zinc blende gallium(III) antimonide [F-43m, #216], Ru<sub>Ga</sub> defect
functional: HSE06
shortest Ru–Sb separation, defect charge +1: 2.55 Å
off-centre displacement of the Ru atom at charge +1: 0.12 Å
shortest Ru–Sb separation, defect charge 0: 2.55 Å
off-centre displacement of the Ru atom at charge 0: 0.04 Å
shortest Ru–Sb separation, defect charge -1: 2.51 Å
off-centre displacement of the Ru atom at charge -1: 0.29 Å